First-principles data

HfGeN2O (Cc), (010) surface, 6.2 Å film by LDA (remark: doubtful: it includes the strain energy of another functional's geometry) → surface energy per unit area 1.4 J m-2
PtY3 (Pnma), (0 0 1) surface, 9.7 Å film by r2SCAN → mean NN distance 2.781 angstrom, height difference between the highest and lowest nuclei in the film 7.859 angstrom, min. internuclear distance 2.725 angstrom
Ir3Ru (P6_3/mmc), (10-10) surface, 9.4 Å film by HSE06 → electron work function 5.5 eV
RuMoNbC (P-6m2), Ta(Nb) center, 1 in 8 by HSE06 → energy of substitution -0.1 eV
ordered Ba0.5Ca0.5As (P-62m) by r2SCAN → enthalpy of formation -1.3 eV/atom
Al3Ir (P6_3/mmc), Cd(Ir) center, 12.5% Cd by PBEsol → DOS near E_F (about ±0.4 eV) 0.304 states/eV per atom
Ti3GeN2 (P6_3/mmc), neutral Va(Ti) center (6-fold site), 48-atom cell, from the pure elements by SG4 (remark: doubtful: it includes the strain energy of another functional's geometry) → E_form 4.1 eV
In2CdSe4 (Fmm2), Sn(In) center (site 2 of 2), 1 in 8 by PBEsol (remark: doubtful: it relaxed to a cell whose proportions differ from the given one's by over 8%) → energy of substitution 1.0 eV
ordered GeS0.125Se0.875 (Cm), Sb(Se) center (site 1 of 5), 1 in 14 by HSE06 → calculated width of the largest electronic gap close to E_F 0.924 eV, calculated ε(lowest unoccupied) − ε(highest occupied) 0.000 eV
Cu2Ag2EuSrGe4 (C222) by HSE06 → DOS near E_F (about ±0.4 eV) 0.295 states/eV per atom, spin polarization P close to the Fermi level 4.00 %, max. atomic spin moment m_s 6.947 μ_B, energy relative to the composition-weighted average of SrAgCuGe2 and EuAgCuGe2 in their I-4m2 forms 0.474 meV/atom
SnCd3Te4 (I-42m), neutral Va(Cd) center (site 2 of 2), 32-atom cell by r2SCAN → calculated width of the largest electronic gap close to E_F 0.793 eV, calculated ε(lowest unoccupied) − ε(highest occupied) 0.000 eV
Y3SnTe2 (C2/c) by HSE12s → DOS near E_F (about ±0.4 eV) 0.277 states/eV per atom